Computed values

When TiNi6Zn5 in P2/m is calculated with r2SCAN, the Bader partial charge averaged over Ti sites is 1.39 e, the Bader partial charge averaged over Ni sites is -0.38 e and the Bader partial charge averaged over Zn sites is 0.18 e.

When TiRhGe in Pnma is calculated with r2SCAN, the reflectivity for light of wavelength 450 nm is 54 %, the reflectivity for light of wavelength 550 nm is 55 %, the reflectivity for light of wavelength 633 nm is 56 % and the reflectivity for light of wavelength 650 nm is 56 %.

We ran r2SCAN on Zr3PtC in Cmcm and found that its Bader volume averaged over Zr sites is 14.8 Å³, its Bader volume averaged over Pt sites is 29.0 Å³ and its Bader volume averaged over C sites is 15.1 Å³.

We ran r2SCAN on La7Sn3 in C2/m and found that its N(EF) is 1.05 per eV per atom.

We ran r²SCAN+rVV10 on Cs2KScBi2 in Ibam and found that its cesium 5p occupation number per atom is 6.0, its occupied Cs 5p band center relative to the valence band maximum is -9.73 eV, its potassium 3p occupation number per atom is 6.0, its occupied K 3p band center relative to the valence band maximum is -14.81 eV, its scandium 3d occupation number per atom is 1.6 and its occupied Sc 3d band center relative to the valence band maximum is -0.96 eV.

When Mn(SeO3)2 in P21/c is calculated with r²SCAN+U, the m(Mn) is 2.62 Bohr magnetons.

We ran r²SCAN shifted to the HSE06 gap+SOC on Li2PaF7 in C2/c and found that its absorption threshold for vertical transitions at α = 1 μm⁻¹ is 6.11 eV, its calculated E_onset − Eg is 0.00 eV, its absorption threshold for vertical transitions at α = 10 μm⁻¹ is 6.30 eV, its α at 589 nm (direct transitions only) is 0.00 per μm and its ideal solar cell efficiency for a 0.5 μm thick absorber with direct absorption only is 0.0 %.

We ran r2SCAN on Sc4NiPd2Zn in R-3m and found that its reflectivity for light of wavelength 450 nm is 32 %, its reflectivity for light of wavelength 550 nm is 37 %, its reflectivity for light of wavelength 633 nm is 47 % and its reflectivity for light of wavelength 650 nm is 49 %.

We ran r2SCAN on Sr2Pd3InSn4 in P-4m2 and found that its interband ε2 at 0.5 eV is 78, its interband ε2 at 0.75 eV is 40, its interband ε2 at 1 eV is 24, its interband ε2 at 1.25 eV is 17, its interband ε2 at 1.5 eV is 14 and its interband ε2 at 2 eV is 12.

We ran r2SCAN on Ca3YAs3 in P213 and found that its Pugh's ductility index (B/G) is 1.58, its longitudinal sound velocity vL is 4.94 km/s, its transverse speed of sound is 2.90 km/s, its average speed of sound is 3.21 km/s, its T_Debye is 327 K and its minimum lattice thermal conductivity κ_min is 0.70 W/(m K).

When V2P (divanadium phosphide) in P-62m is calculated with r2SCAN, the partial DOS of V 3d states at EF per eV and V atom is 0.48 and the partial DOS of P 3p states at EF per eV and P atom is 0.048.

When InGa3Bi in C2/m is calculated with r2SCAN, the electric field gradient Vzz at In is 7.63 ×10²¹ V/m², the quadrupole asymmetry parameter for indium is 0.04, the In NQCC (absolute value) is 143 MHz, the max. NQR freq. (In) is 23.7 MHz, the electric field gradient Vzz at Bi is -12.2 ×10²¹ V/m² and the quadrupole asymmetry parameter for bismuth is 0.07.